r2SCAN+rVV10 with HSE06 band edges run on P63/mmc Tc(0001) on Pmn21 Ag3PS4(010) (remark: this method failed a lab check: a barrier's change between two metals on one substrate) finished: n-type Schottky barrier height = 1.50 eV, p-type Schottky barrier height = 0.791 eV
r2SCAN+rVV10 with HSE06 band edges run on C2/c ZnSiO3(100) on P42/mnm TiO2(101) finished: valence band step from TiO₂ to ZnSiO₃ = -1.41 eV, conduction band step from TiO₂ to ZnSiO₃ = 0.761 eV
r2SCAN+rVV10 with HSE06 band edges run on Cr₂O₃(011̄2) on a 4H SiC(112̄0) substrate finished: valence band step from SiC to Cr₂O₃ = -1.47 eV, conduction band step from SiC to Cr₂O₃ = -0.0694 eV
r2SCAN+rVV10 with HSE06 band edges run on Pt₃Sn(111) on WO₃(1̄01) finished: n-type Schottky barrier height = 0.0632 eV
r2SCAN+rVV10 run on Pm-3m ScF3(110) on Pca21 ZrO2(110) finished: interfacial work of separation = 1.47 J m-2, shortest distance across the interface = 1.85 Å, dipole-induced potential shift at the interface = 3.38 eV
r2SCAN+rVV10 with HSE06 band edges run on Zr(0001) on YF3(111) (β-YF3 structure) finished: n-type Schottky barrier height = 2.92 eV
r2SCAN+rVV10 run on CoSi₂(111) with a Mo(111) overlayer finished: interfacial work of separation = 3.97 J m-2, shortest distance across the interface = 2.33 Å, ΔΦ (Mo relative to CoSi₂) = -1.22 eV
r2SCAN+rVV10 with HSE06 band edges run on Tc(101̄1) on top of CdF₂(110) (remark: this method failed a lab check: a barrier's change between two metals on one substrate) finished: n-type Schottky barrier height = 0.287 eV, p-type Schottky barrier height = 4.94 eV
r2SCAN with HSE06 band edges run on NiAs/Ga₂AsSb(110) metal-semiconductor junction (remark: this method failed a lab check: a barrier's change between two contacts on one III–V crystal; this method failed a lab check: a barrier's change between two nitrides or other such compounds on Si or Ge) finished: n-type Schottky barrier height = 0.164 eV, p-type Schottky barrier height = 0.247 eV
r2SCAN+rVV10 run on BaO(100) with a Ti(101̄1) overlayer finished: shortest distance across the interface = 1.89 Å, dipole-induced potential shift at the interface = 3.15 eV
r2SCAN+rVV10 with HSE06 band edges run on Fm-3m Pt(110) on F-43m AlP(110) (remark: this method failed a lab check: a barrier's change between two metals on one substrate) finished: n-type Schottky barrier height = 0.840 eV, p-type Schottky barrier height = 1.43 eV
r2SCAN+rVV10 run on V₃B₄(001) with a RuO₂(100) overlayer, coincidence cell 2 finished: interfacial work of separation = 4.98 J m-2, shortest distance across the interface = 1.74 Å, ΔΦ (RuO₂ relative to V₃B₄) = 1.73 eV
DFT (r2SCAN) run on Sn₂InON₃ (#166) finished: volume = 13.4 Å3/atom
r2SCAN+rVV10 with HSE06 band edges run on AlF₃(011̄2) on a SiO₂(100) [I4̄2d] substrate, coincidence cell 2 finished: valence band step from SiO₂ to AlF₃ = -1.91 eV, conduction band step from SiO₂ to AlF₃ = 1.01 eV
r2SCAN+rVV10 run on InPO₄(011) with a Si(100) overlayer finished: interfacial work of separation = 1.98 J m-2, shortest distance across the interface = 1.68 Å, dipole-induced potential shift at the interface = -1.16 eV
r2SCAN+rVV10 with HSE06 band edges run on In(101) on top of BP(111)B, coincidence cell 2 (remark: this method failed a lab check: a barrier's change between two metals on one substrate) finished: n-type Schottky barrier height = 1.29 eV, p-type Schottky barrier height = 0.659 eV
r2SCAN+rVV10 with HSE06 band edges run on BaMoO₃(100) on top of Si(100) (remark: this method failed a lab check: a barrier's change between two metals on one substrate) finished: n-type Schottky barrier height = 0.940 eV, p-type Schottky barrier height = 0.176 eV
r2SCAN+rVV10 with HSE06 band edges run on PbSe(100) on a MnPS₃(001) substrate finished: valence band step from MnPS₃ to PbSe = 2.22 eV, conduction band step from MnPS₃ to PbSe = -0.452 eV
r2SCAN+rVV10 with HSE06 band edges run on MgCu₂(100) on top of MgO(100) (remark: this method failed a lab check: a barrier's change between two metals on one substrate) finished: n-type Schottky barrier height = 2.82 eV, p-type Schottky barrier height = 3.87 eV
r2SCAN+rVV10 run on Li₂Se(110) with a ScNbO₄(110) overlayer finished: interfacial work of separation = 0.648 J m-2, shortest distance across the interface = 1.94 Å, dipole-induced potential shift at the interface = -0.146 eV
r2SCAN+rVV10 run on InTaO₄(110) with a NaNO₃(101̄4) overlayer finished: interfacial work of separation = 0.737 J m-2, shortest distance across the interface = 2.25 Å, dipole-induced potential shift at the interface = -1.39 eV
r2SCAN+rVV10 with HSE06 band edges run on Ag₂F(011̄1) on top of cubic C(110) (remark: this method failed a lab check: a barrier's change between two metals on one substrate) finished: n-type Schottky barrier height = 3.62 eV, p-type Schottky barrier height = 1.69 eV
r2SCAN+rVV10 run on Sr₂Nb₂O₇(010) with a BaSnO₃(100) overlayer, coincidence cell 2 finished: interfacial work of separation = 1.17 J m-2, shortest distance across the interface = 2.14 Å, dipole-induced potential shift at the interface = 0.462 eV
DFT (r2SCAN) run on NbHf₃N (#221) finished: total magnetic moment per atom = 0.00 μB/atom